{"compound": "[GaCl3(OH)]- in aqueous media", "system": "tetrahedral, singlet", "method": "B3LYP-D4/C-PCM with 12 explicit outer waters", "average Ga–Cl bond length [angstrom]": 2.229, "mean bond length ⟨Ga–OH⟩ [angstrom]": 1.835, "number of solute–outer water hydrogen bonds with the solute as donor": 1, "count of accepted hydrogen bonds from outer-sphere water": 5}
{"compound": "[GaCl2(H2O)4]⁺ in aqueous solution", "system": "octahedral, singlet", "method": "B3LYP-D4/C-PCM with 12 explicit outer waters", "average Ga–Cl bond length [angstrom]": 2.340, "⟨r(Ga–OH2)⟩ [angstrom]": 2.029, "number of solute–outer water hydrogen bonds with the solute as donor": 7, "count of accepted hydrogen bonds from outer-sphere water": 1}